Calculated properties

When a neutral Fe vacancy (site 2 of 2) in angelellite (Fe4As2O11) in P-1 (34-atom cell) is calculated with r²SCAN+rVV10 (remark: not the ground state), the theoretical widest gap near the Fermi level is 0.636 eV and the theoretical gap between filled and empty levels is 0.636 eV.
We ran r²SCAN+SOC on a rhombohedral Sc4HfAl2(10-11) slab in R-3m (12.3 Å thick layer) (remark: doubtful: it includes the strain energy of another functional's geometry) and found that its surface energy is 1.49 J/m².
We ran r2SCAN on Pb3Sn2SeTe4 in Imm2 and found that its hole mass (harmonic mean over directions) is 0.091 m_e.
We ran vdW-DF3-opt1 on an Ir dopant on a Pt site (next to 8 Cu and 4 Mo) in tetragonal Mo3Pt2Cu3 in P-4m2 (1 out of 8) (remark: doubtful: it includes the strain energy of another functional's geometry) and found that its substitution energy is 0.40 eV.
We ran r2SCAN on a hexagonal Ca6NiAs2(10-10) slab in P-62m (13.6 Å thick layer) and found that its surface energy is 0.48 J/m².
When a Na dopant on a Ca site in monoclinic SrCa2Zn9 in C2/m (1 out of 6) is calculated with r2SCAN, the density of states within about 0.4 eV of the Fermi level is 0.379 states/eV per atom.
When the (11-20) surface of Ti2V2C3N in R-3m (4.4 Å film) is calculated with HSE06, the density of states within about 0.2 eV of the Fermi level is 0.323 states/eV per atom.
When an Y dopant on a Ta site in tetragonal Ta4N5 in I4/m (1 out of 16) is calculated with r²SCAN-L (remark: doubtful: it includes the strain energy of another functional's geometry), the substitution energy is -0.60 eV.
We ran HSE12 on a neutral P vacancy in In6P2As3Sb in P2/m (24-atom cell) and found that its density of states within about 0.4 eV of the Fermi level is 0.252 states/eV per atom.
When a Hf dopant on a Ni site in rhombohedral LaNiO3 (Hf doping level: 12.5%) is calculated with optB88-vdW, the density of states within about 0.4 eV of the Fermi level is 0.295 states/eV per atom.
When a neutral Rh vacancy (next to 8 Rh and 4 Zn) in tetragonal IrRh6Zn in P4/mmm (cell size N_atoms = 32) is calculated with HSE06, the density of states within about 0.4 eV of the Fermi level is 0.682 states/eV per atom.
We ran r²SCAN+rVV10 on a Li dopant on a Ni site in Cu3Au-type MnNi3 (1 out of 24) and found that its density of states within about 0.4 eV of the Fermi level is 0.677 states/eV per atom, its spin polarisation near the Fermi level is -27.03 %, its net spin moment of the cell is 43.39 μB and its largest spin moment on one atom is 3.632 μB.